DFT results

[DFT (PBEsol)] Mn2Ga3 (space group P4/m), Pb substituting for Ga (next to 8 Ga and 4 Mn), 1 in 18: substitution energy = 2.42 eV
[r2SCAN meta-GGA] LuScS2Br2, I at the Br position (next to 2 Lu) in a sheet, 1-in-12 replacement: substitution energy = 0.64 eV
[r²SCAN+SOC] A15 Mo3Pt (space group Pm-3n), V substituting for Mo, 1 in 24 (remark: doubtful: it includes the strain energy of another functional's geometry): substitution energy = -0.53 eV
[r2SCAN meta-GGA] inverse spinel magnesium indium oxide (space group Imma), Cu at the Mg position, 1-in-4 replacement (remark: doubtful: the k-mesh, or the interpolation on it, may be too coarse): substitution energy = 5.22 eV
[MS0] Sr4Al6O12S (space group I-43m), Sn substituting for Al, 1 in 12 (remark: doubtful: it includes the strain energy of another functional's geometry): substitution energy = 6.40 eV
[DFT-LDA] AsTeS2 (space group P1), Ge at the As position (site 1 of 2), 1-in-8 replacement (remark: doubtful: it includes the strain energy of another functional's geometry): substitution energy = -0.64 eV
[r²SCAN+SOC] TiIrSi (space group Pnma), Sc at the Ti position, 1-in-8 replacement (remark: doubtful: it includes the strain energy of another functional's geometry): substitution energy = -0.39 eV
[SevenNet-l3i5 (machine-learned potential)] SrZnO2 (strontium zinc oxide) (space group R-3m), S at the O position, 1-in-14 replacement: substitution energy = 1.93 eV
[HSE06 hybrid DFT] Ag2SnTe3 (space group Cc), As at the Te position (site 3 of 3), 1-in-18 replacement: substitution energy = 1.35 eV
[PET-OMat-S (machine-learned potential)] Pd (palladium) (space group Fm-3m), Li substitutional, 1-in-27 replacement: substitution energy = -1.16 eV
[r2SCAN meta-GGA] Pd2Te2SeS, Br at the Se position in a sheet, 1-in-4 replacement (remark: doubtful: it includes the strain energy of another functional's geometry): substitution energy = -0.05 eV
[r²SCAN+SOC] Zn3Al2Sn3N8 (space group Pm), Ge at the Sn position (site 1 of 3), 1-in-6 replacement (remark: doubtful: it includes the strain energy of another functional's geometry): substitution energy = -0.97 eV
[r2SCAN meta-GGA] Ga5Al3P8 (space group Cm), S at the P position (site 4 of 8), 1-in-16 replacement: substitution energy = 0.59 eV
[MACE-MPA-0 (machine-learned potential)] ZrTiZnGa (space group I-4m2), vanadium at the Zr position, 1-in-8 replacement: substitution energy = 0.75 eV
[HSE06 hybrid DFT] NbO (niobium monoxide) (space group Pm-3m), Cl at the O position, 1-in-12 replacement: substitution energy = 5.56 eV
[PET-OMat-S (machine-learned potential)] Sc4Ru3In (space group P4/mmm), Mg at the Sc position, 1-in-16 replacement: substitution energy = 1.09 eV
[vdW-DF-cx] Sb2AsS2 (space group C2/m), Fe at the Sb position (3-fold site), 1-in-12 replacement (remark: doubtful: it includes the strain energy of another functional's geometry): substitution energy = 2.16 eV
[r²SCAN+rVV10] Co2B (dicobalt boride) (space group I4/mcm), Sb at the Co position, 1-in-16 replacement: substitution energy = 2.96 eV
[MACE-MPA-0 (machine-learned potential)] CaZn11 (space group I41/amd), Hg at the Zn position (site 3 of 3), 1-in-22 replacement: substitution energy = 0.42 eV
[PET-OMat-S+D3(BJ) (machine-learned potential)] chalcopyrite zinc tin phosphide, B at the Sn position, 1-in-10 replacement: substitution energy = 0.73 eV
[r2SCAN meta-GGA] WO2 (space group Fm-3m), Sc substituting for W, 1 in 8: substitution energy = -7.25 eV
[PET-OMat-S (machine-learned potential)] NbNiSn (space group P63/mmc), Zn substituting for Sn, 1 in 12: substitution energy = 0.06 eV
[r2SCAN meta-GGA] La3Pd4Zn4 (space group C2/m), Ge at the Zn position, 1-in-12 replacement: substitution energy = -0.43 eV
[PET-OMat-S (machine-learned potential)] Pt3Bi2Se2 (space group I213), Br at the Se position, 1-in-8 replacement: substitution energy = 0.67 eV